Computed values

DFT-r2SCAN gives the point defect Ir(Ga) in Ga3AlP4 (space group P-43m, no. 215) (ordered alloy) a d_NN(Ir–P) at q = +2 of 2.28 Å, an Ir dopant offset from the lattice site at q = +2 of 0.02 Å, a d_NN(Ir–P) at q = +1 of 2.29 Å and an Ir dopant offset from the lattice site at q = +1 of 0.08 Å.